[PBEsol at r2SCAN's lattice] Si, Bi at a substitutional site neighboring interstitial Cl (Bi_{Si}–Cl_{i}), charge 0, C1 but nearly Cs symmetry, local vibrational mode: the only one, mostly of atoms other than the defect's Cl (remark: may depend on the cell's size and k-points): ν_harm = 519 1/cm
[DD-PBE0] amorphous indium zinc oxide (5:1 In:Zn) with one O replaced by N, O site with O–In bonds of 2.04, 2.07 and 2.11 Å before defect formation, ε_F at the CBM, μ = ½E(N2) and ½E(O2) (remark: a learned potential made the glass; not checked against measurements, and a related check on crystals missed; a single hole may be bound too weakly; one site in one model): formation energy at charge 0 = 4.71 eV
[HSE06 on r2SCAN geometries] amorphous InGaZnO4 with a low mass density of 5.24 g cm⁻³, In atom (bonded to 4 O; to 5 O without the defect; 3.75 Å from the defect) at interstitial H (charge -1; as a hydroxyl; nearest metals Ga at 2.4 Å, Zn at 2.5 Å, Ga at 3.1 Å, Ga at 3.6 Å and Zn at 3.6 Å) (remark: such values missed their lab check, which had only other elements; a learned potential made the glass; it may ionize in a larger cell; metals trap two of the electrons, and in HSE06 such forms are almost never as stable as charge +1; includes a lasting rearrangement of the glass): ¹¹⁵In quadrupolar coupling constant C_Q = -283 MHz
[a collision-limit estimate on ωB97M(2)//PBE0-D3(BJ)] gas-phase reaction SnCl3(dmae) → SnCl3 + dmae, dmae: 2-dimethylaminoethoxo (remark: not checked against measurements): upper limit of log10 k∞ (k∞ in s⁻¹) at 200 °C = -20.8, upper limit of log10 k∞ (k∞ in s⁻¹) at 300 °C = -13.5, upper limit of log10 k∞ (k∞ in s⁻¹) at 400 °C = -8.4
[r2SCAN ΔSCF on r2SCAN+rVV10 geometries] (0001)-oriented α-Al2O3 with its surface hydroxylated to 15.3 bridging OH per nm², Si atom (in C3H9Si; bonded to 3 C, and to O of the surface) of the adsorbed product of the step O-H* + SiMe3Cl → O-SiMe3* + HCl, θ = 0.73 nm⁻² (remark: its lab check passed, but had no case like this; the product may have lower forms): Si 2p3/2 XPS binding energy referred to the vacuum level of the surface before adsorption and calibrated to a single measured peak = 104.92 eV
[DFT-r2SCAN] amorphous 2:1:2 indium-gallium-zinc oxide, 28 In atoms, defect-free quenched configuration #1 (remark: not checked against measurements; a learned potential made the glass): atom-to-atom spread (1σ) of the initial-state In 1s shift = 0.23 eV, minimum minus mean In 1s binding energy in the initial-state approximation = -0.51 eV, highest initial-state In 1s core-level shift (CLS) with respect to the atoms' mean binding energy = 0.51 eV
[transition-state theory on rev-vdW-DF2//r2SCAN+rVV10] amorphous SiO2 with 4.1 OH/nm², bis(ethylcyclopentadienyl)ruthenium adsorbed on a full inhibitor layer of pivalic acid (bound by tBuCOOH + OH* → C5H9O2* + H2O; 2.8 per nm²), at a gas pressure of 10 Pa, in a 1.45 nm² simulation cell (remark: not checked against measurements; one patch of a glass that a learned potential made; the slab has a lower form; with estimated vibrations): log10 θ_mol,eq (fractional, non-reactive) at 250 °C = -9.7
[HSE06-D3(BJ)//r2SCAN+rVV10] hydroxylated monoclinic ZrO2(-111) with 4.5 bridging OH nm⁻², MoCl5 adsorbed on a full inhibitor layer of aniline (bound by aniline + OH* → C6H6N* + H2O; 2.3 per nm²), less one molecule per cell,, 1.33 nm² surface unit cell (remark: not checked against measurements; includes a rearrangement of the surface): ΔE_ads for the molecularly adsorbed state (negative = stable) = -3.26 eV
[HSE06 on r2SCAN geometries] amorphous 4:1:1 indium-gallium-zinc oxide, O atom (bonded to 2 In and 2 Zn; 3.06 Å from the defect) at an O vacancy holding one H (charge +1; as H on metal; the missing O was bonded to 2 In, 1 Ga and 1 Zn; nearest metals In at 2.1 Å, Ga at 2.1 Å, In at 2.2 Å, Zn at 2.4 Å and Zn at 3.4 Å) (remark: such values missed their lab check; a learned potential made the glass): ¹⁷O NMR quadrupolar coupling parameter C_Q = -1.40 MHz
[r2SCAN+rVV10] zb-Ga0.75Sc0.25N:Al with Al on 8.33% of cation sites, zero pressure, one Ga32Sc12Al4N48 SQS: effective CN of N = 3.9, mean bond length around N = 1.974 Å
[DFT-PBEsol] single tungsten adatom on tungsten (110) with tin on a quarter of the top-layer lattice sites (remark: the same calculation in r2SCAN+rVV10 missed its lab check on metal adatoms; the added element's arrangement is assumed): E_ad, free-atom reference (negative for exothermic adsorption) = -6.694 eV
[rev-vdW-DF2] H adlayer on the Al-terminated θ-CuAl2(001) surface, 1.46 nm² surface supercell: eΦ at an adsorbate coverage of 8.2 per nm² = 4.71 eV, layer-averaged Bader charge of the adsorbates at a surface density of 8.2 nm⁻² = -0.77 e, eΦ at an adsorbate coverage of 10.9 per nm² = 5.16 eV, layer-averaged Bader charge of the adsorbates at a surface density of 10.9 nm⁻² = -0.75 e, eΦ at an adsorbate coverage of 19.2 per nm² = 5.97 eV, layer-averaged Bader charge of the adsorbates at a surface density of 19.2 nm⁻² = -0.74 e
[r2SCAN+rVV10] SiMe2(NMe2)2 adsorbed on bare Cu(111), adsorbed as the whole molecule, 1.14 per square nanometre (remark: this method missed its lab check): E_ad (negative values indicate attraction to the surface) = -1.15 eV
[r2SCAN+rVV10] a free-standing (100) film of 6 cation layers cut from rutile (P42/mnm) TiO2, 2×2 cell, with 1 NH3 taken up on each face per 54 Å² cell (remark: not checked against measurements): surface energy per unit area (mean of both faces, relative to the crystal and free NH3 at 0 K) = 0.73 J m-2
[RPBE//rev-vdW-DF2] elementary step MoNF3* + H* → MoNF2* + HF* on β-Mo2N(001) with mixed Mo/N termination (remark: this method puts whole depositions too far uphill): energy of reaction with all species adsorbed separately = 1.73 eV
[DFT-r2SCAN] amorphous 5:1:6 indium-gallium-zinc oxide, In atom (bonded to 6 O; 2.77 Å from the defect) at interstitial H (charge -1; as a hydroxyl; nearest metals Zn at 2.3 Å, In at 2.6 Å, In at 2.8 Å, Zn at 2.9 Å and In at 2.9 Å) (remark: not checked against measurements; a learned potential made the glass; it may ionize in a larger cell; metals trap two of the electrons, and in HSE06 such forms are almost never as stable as charge +1; without the cell's charged background, about 0.2 eV higher per unit of positive charge; with the core hole its sign may differ): initial-state In 1s core-level binding energy shift relative to the In average in the defect-free film = 0.23 eV, initial-state indium 1s core-electron binding energy minus that of the same atom without the defect = 0.06 eV
[optB88-vdW//rev-vdW-DF2] reaction TiCpCl3(g) + 7/2 SiH3N(CH3)2(g) → TiSi2(s) + 7/2 CH3NCH2(g) + 3/2 SiCl2(g) + 5/2 C2H4(g) + 9/2 H2(g) (remark: this method missed its lab check, putting depositions too far uphill): electronic contribution to the reaction energy = 7.97 eV, reaction free energy at 200 °C with each gas at 1 bar = 2.50 eV, reaction free energy at 300 °C with each gas at 1 bar = 1.49 eV, reaction free energy at 400 °C with each gas at 1 bar = 0.47 eV
[r2SCAN-D4//ωB97X-D3(BJ)] gas-phase dissociative electron attachment e⁻ + GeMe2Br2 → GeMe2Br⁻ + Br (remark: not checked against measurements): thermodynamic threshold energy at 0 K = 1.60 eV
[scalar-relativistic CCSD(T)] an isolated pair of neutral Al and Co atoms, lowest electronic state found, relative to the separate atoms (remark: not checked against measurements): pair interaction energy at an interatomic distance of 0.15 Å = 11781.0 eV, pair interaction energy at an interatomic distance of 0.2 Å = 6740.7 eV, pair interaction energy at an interatomic distance of 0.25 Å = 4306.1 eV, pair interaction energy at an interatomic distance of 0.3 Å = 2826.3 eV, pair interaction energy at an interatomic distance of 0.35 Å = 1901.4 eV, pair interaction energy at an interatomic distance of 0.4 Å = 1324.0 eV
[PBEsol on r2SCAN geometries] InAs (F-43m), 1/6[11-2](111) slip, glide-set plane, n-type with a carrier density of 2×10²⁰ cm^-3 (remark: not checked against measurements): unstable stacking energy, atoms relaxed only perpendicular to the fault plane = 1037 mJ/m², generalized stacking fault energy (GSFE) at the end of the slip path, relaxed only normal to the fault plane = 34.7 mJ/m²
[RPBE] 3-atom antimony nucleus on the clean distorted cubic TaN(100) surface, adsorption only, no surface reaction (remark: the same calculation in r2SCAN+rVV10 missed its lab check; a soft, vacancy-free slab, unlike the real crystal): energy of the heaped or upright form less the flat-lying form = 1.31 eV
[LAK on r2SCAN geometries] a-InGaO (In:Ga = 3:1), Ga atom (bonded to 4 O; 3.02 Å from the defect) at interstitial H (charge -1; as H on metal; nearest metals In at 1.9 Å, In at 2.0 Å, Ga at 3.0 Å, In at 3.1 Å and In at 3.4 Å) (remark: such values missed their lab check; a learned potential made the glass; usually not the lowest form at this charge; includes a lasting rearrangement of the glass): ⁷¹Ga quadrupole coupling C_Q (eQV_zz/h) = -14.7 MHz
[r2SCAN-D4//PBE0-D3(BJ)] gas-phase reaction BHF2 → BF + HF (remark: the same calculation in ωB97M-V missed its lab check on main-group barriers): ΔH‡ at 298 K for one step = 411.3 kJ mol⁻¹
[scalar-relativistic r2SCAN] neutral P atom interacting with a neutral Ni atom in vacuum, lowest state found, E(AB) − E(A) − E(B) (remark: not checked against measurements): pair interaction energy at an interatomic distance of 1.1 Å = 30.96 eV, pair interaction energy at an interatomic distance of 1.2 Å = 18.44 eV, pair interaction energy at an interatomic distance of 1.3 Å = 10.49 eV, pair interaction energy at an interatomic distance of 1.4 Å = 5.325 eV, pair interaction energy at an interatomic distance of 1.5 Å = 1.862 eV, pair interaction energy at an interatomic distance of 1.6 Å = -0.290 eV